{"compound": "BaCaSn2O6", "space_group": "Fm-3m, cubic", "method": "r2SCAN+D3(BJ)", "remark": "doubtful: the cell and its end members may not have kept one structure", "excess enthalpy over a mechanical mixture of Pm-3m BaSnO3 and Pm-3m CaSnO3 [meV/atom]": 10.76}